Simulation summary

1. NbP(110) surface in #109, 8.2 Å slab: revPBE ionization energy 3.85 eV
2. wurtzite ZnSe(101̄0) surface in #186, 3.5 Å slab: DFT-PBEsol ionization energy 5.82 eV; vs measured: ZnSe (phase not stated): ionisation energy = 6.82 eV (photothreshold)
3. zinc-blende SiGe(110) surface in #216, 11.8 Å thick hydrogen-passivated film: DFT (LDA) ionization energy 4.55 eV
4. WMoS₄ in #12, ultrathin sheet, 1-layer slab: PBE+D3(BJ) ionization energy 5.77 eV